Calculated properties

| Formula | System | Method | Remark | Isotropic HFCC for lanthanum-139 [MHz] | Anisotropic HF constant b of ¹³⁹La (defined by A∥ = a + 2b) [MHz] |
|---|---|---|---|---|---|
| A-lanthanum(III) oxide | H–H defect pair (H_i–H_i), charge -1, spin 1/2, about C2 symmetry, nucleus: La with 7 O at 2.35 to 2.87 Å and 1 H at 2.66 Å, 4.78 Å from the atom with the most spin, mean of 2 alike | HSE06 hybrid DFT | this charge is never the stable one; the isotropic part lacks core polarization | 21.3 | 3.16 |